[r²SCAN] rhombohedral Al2Mo3O12 (aluminum molybdate) in #167: clamped-ion permittivity ε∞ computed with the r2SCAN functional = 2.90
[r2SCAN+D4] rhombohedral SbTe2 in #166, (0001) slab: surface energy γ = 0.2 J/m^2